Within optB88-vdW, BaZnSb2 (P4/nmm) is found to have an electronic density of states near the Fermi level (within about 0.2 eV) of 0.157 states/eV per atom.
Within SevenNet-0 (machine-learned potential), YScCO (R-3m) is found to have a volume of 16 Å^3/atom.
Within GGA-PBEsol, Mg2YPO6 (R3) (remark: doubtful) is found to have a CBM effective mass of 1.20 m₀.
Within PET-OMat-S (machine-learned potential), CaMgCo4 (F-43m) (+1.5% uniaxial strain along [001]) is found to have a volume of 15 Å^3/atom.
Within SCAN+rVV10, ordered Mg0.25Cd0.75S0.5Se0.5 (R3m) is found to have a formation enthalpy of -0.9 eV atom⁻¹.
ordered PuIn0.5Ga0.5 (P4/mmm) was studied in GGA-PBEsol, where its volume equals 22 Å^3/atom.
Within v2-sregTM, SrMoF6 (C2/m) is found to have an electronic density of states near the Fermi level (within about 0.2 eV) of 0.696 states/eV per atom, a spin polarisation in the vicinity of the Fermi level of 100 % and a maximum local spin moment of 1.693 μ_B.
Pb2BiTaO6 (P4/mmm) (at 6 GPa) was studied in GGA-PBEsol, where its electronic density of states near the Fermi level (within about 0.2 eV) equals 0.225 states/eV per atom.